Calculated properties

Task: estimate the RPBE on rescaled rev-vdW-DF2 geometries result for Al/Ni-terminated NiAl(110) with N in a subsurface interstitial position (adsorbate density 10.0 N nm⁻² (7/cell), lowest-energy subsurface position of the weakest-bound atom for depths down to 2.15 Å, remaining adsorbates on the surface) (remark: the same calculation in rev-vdW-DF2 missed its lab check on pure metals; the layer reconstructs the surface, and other reconstructions may be lower; reference state: metastable, as a structure with a displaced host atom lies over 1 eV lower).
Answer: energy relative to N on the surface 0.82 eV

Task: estimate the r²SCAN+rVV10 on rescaled rev-vdW-DF2 geometries result for subsurface interstitial N under the Si-terminated C49-TiSi2(021) surface (axes a < c < b, the most weakly bound atom of an adsorbed layer of 4.9 N atoms/nm² (4 per cell), with the others left on the surface, most stable site up to 2.37 Å deep) (remark: the same calculation in rev-vdW-DF2 missed its lab check on pure metals; the real surface would probably be partly covered by its own adatoms).
Answer: energy relative to N on the surface 0.88 eV